## LuBa₂O₃Br (P4/nmm)
PBEsol results
directionally averaged hole effective mass (harmonic mean): 1.442 m0
GH: 35.24 GPa
VRH Young's modulus: 89.00 GPa
elastic stiffness constant C11: 130.8 GPa
elastic stiffness constant C12: 58.60 GPa

## VGe2W3 (P4/mmm)
PBEsol results
K0: 236 GPa

## intermetallic LaCu₂Ga₃ (P6/mmm)
HSE06 results
lowest optical phonon frequency at Γ (imaginary shown as negative): 82.64 cm-1

## intermetallic MgScIrPt (F-43m)
PBEsol results
K0: 158 GPa